First-principles data

AuPS in Pnma; DFT (r2SCAN); net moment 0.00 μB/atom
Hf<sub>2</sub>In(103) slab in I4/mcm, tetragonal; r²SCAN+rVV10; surface energy 1.82 J/m2
cubic MoF6 in Im-3m, (100) surface; r²SCAN+rVV10; surface energy 0.02 J/m2
Ca2ZnP2 in Cmc21, (011) surface; DFT (r2SCAN) (remark: may be polar); surface energy 0.91 J/m2
Ge<sub>4</sub>SiSe<sub>6</sub> in Cc, monoclinic; r²SCAN+rVV10; energy of the cheapest swap of two unlike atoms 1.20 eV
Li<sub>3</sub>Al<sub>2</sub> in R-3m, rhombohedral; DFT (r2SCAN); density 1.53 g/cm³; energy above competing phases -9 meV/atom; cohesive energy 2.58 eV/atom; states at Fermi level 0.19 per eV per atom
PbY<sub>2</sub>Te<sub>4</sub> in P2/m, monoclinic; hybrid DFT (HSE06); theoretical band gap 1.72 eV
NiBeP in F-43m, cubic; DFT (r2SCAN); net moment 0.00 μB/atom
DyCu4Hg in F-43m, (210) surface; DFT (r2SCAN); surface energy 1.59 J/m2
Cs<sub>12</sub>CrIr<sub>3</sub>F<sub>28</sub> in Immm, orthorhombic; DFT (r2SCAN); density 5.09 g/cm³; energy above competing phases 0 meV/atom; cohesive energy 3.95 eV/atom
Ru7B3 in P63mc; DFT (r2SCAN); net moment 0.00 μB/atom
Ti<sub>2</sub>WIn in P4/mmm, tetragonal; DFT (r2SCAN); surface energy of the lowest termination of the easiest face 1.16 J/m²; work function of the lowest termination of the easiest face 3.92 eV
LaPr<sub>3</sub>Co<sub>8</sub>P<sub>8</sub> in P4/mmm, tetragonal; DFT (r2SCAN); shear modulus 64 GPa; Young's modulus 162 GPa
Ba2CaO3 in P-3m1, interstitial Co; DFT (r2SCAN); volume that one added Co atom takes up 30.4 Å³; change of the cell's net moment with one Co atom added 1.78 μB
Pd<sub>5</sub>AlP in P4/mmm, tetragonal; DFT (r2SCAN); volume 14.7 Å³/atom
SrNi4Sn2 in I4/mcm, (310) surface, no spin; DFT-PBEsol; surface energy 1.17 J/m2
BaW<sub>2</sub>O<sub>6</sub> in Cmcm, orthorhombic; hybrid DFT (HSE06); net moment 0.10 μB/atom
orthorhombic perovskite PrInO<sub>3</sub>; r²SCAN+rVV10; energy of formation -2.81 eV/atom
InZr<sub>4</sub>N<sub>3</sub> in P6<sub>3</sub>/mmc, hexagonal, face: (0 0 1); DFT (r2SCAN); surface energy of the lowest termination of (001) 1.33 J/m²; work function of the lowest termination of (001) 3.97 eV
CuGaTeS(010) slab in Cc, monoclinic; HSE06, as a correction to r²SCAN+rVV10; ionisation energy by HSE06 5.46 eV; electron affinity by HSE06 at the most stable face 3.78 eV
Hf2N in Pnnm, (110) surface; DFT (r2SCAN); work function 3.57 eV
La2InO2 in I4/mmm; DFT (r2SCAN); volume 23.9 Å³/atom
Mo2TeSe3 in P3m1, (0001) surface; r²SCAN+rVV10 (remark: edges about 0.4 eV deeper on a face of like energy); semilocal electron affinity 4.00 eV; semilocal ionisation energy 4.60 eV
Zr<sub>2</sub>TiAl<sub>3</sub> in P6<sub>3</sub>/mmc, hexagonal; DFT (r2SCAN); energy of formation -0.48 eV/atom
AgInSnSe<sub>4</sub>(114) slab in I-4, tetragonal; r²SCAN+rVV10; surface energy 0.63 J/m2
alpha-Zn<sub>2</sub>V<sub>2</sub>O<sub>7</sub>(11-1) slab; r²SCAN+rVV10 (remark: about 0.5 eV more on a face of like energy); semilocal electron affinity 4.67 eV; semilocal ionisation energy 7.38 eV
Bi2WO6 in C2/m; DD-r²SCANH with spin-orbit coupling; theoretical band gap 3.42 eV
Pd<sub>2</sub>Zn in Pnma, orthorhombic; DFT (r2SCAN); volume 14.3 Å³/atom
Hf<sub>6</sub>Zr<sub>3</sub>N in Cmc2<sub>1</sub>, orthorhombic; r²SCAN+rVV10; energy of formation -0.43 eV/atom
PdAg<sub>2</sub>Au<sub>2</sub> in C2/m, monoclinic; DFT (r2SCAN); net moment 0.00 μB/atom
YRhGe<sub>2</sub> in Immm, orthorhombic; DFT (r2SCAN); bulk modulus 122 GPa
BaPbTi<sub>2</sub>O<sub>6</sub> in Amm2, orthorhombic; the study of doping limits (r²SCAN, against HSE06's band edges); n-type doping limit below the conduction-band bottom 0.53 eV; p-type doping limit above the valence-band top 0.53 eV